- tetragonal AlBN2 in P-4m2, neutral N vacancy (V_N), (001)-oriented, in-plane biaxial strain of -1.2%, supercell size 64 atoms: DFT (LDA) M_tot per cell 0.994 μB, max. atomic spin moment m_s 0.065 μB
- cubic ordered Na0.75Li0.25Cl in Pm-3m: DFT (LDA) atomic volume 19.4 Å³/atom
- rhombohedral ordered AlP0.5As0.5(11-20) surface in R3m, film thickness 7.9 Å: DFT-r2SCAN electron affinity χ 4.29 eV
- In8TeSSe6 in Cm: r2SCAN+D3(BJ) enthalpy of formation -0.64 eV/atom
- tetragonal ordered Zr0.5Hf0.5O2 in P-4m2, neutral Hf-on-Zr antisite (Hf_Zr), biaxially strained by +1% in the (001) plane, supercell of 24 atoms, pure-element chemical potentials: SevenNet-0 (machine-learned potential) ΔE_f -0.62 eV
- monoclinic Ta2Nb13C6N9 in Cm, short dopant–dopant distance: PET-OMAD-S (machine-learned potential) E_int of the pair (< 0 for attraction) -0.002 eV
- MgCdI4, neutral Mg-on-Cd antisite in a sheet, 36-atom cell: DFT-PBEsol geometric thickness (center to center of the outermost atoms) 3.384 Å, average displacement of first-nearest-neighbor atoms away from the defect site -0.051 Å, largest displacement of a host atom 0.056 Å
- orthorhombic MnWSi2 in Amm2: DFT-PBEsol N(E) within ~0.2 eV of E_F 0.662 states/eV per atom, mean Fermi speed 2.589 10⁵ m/s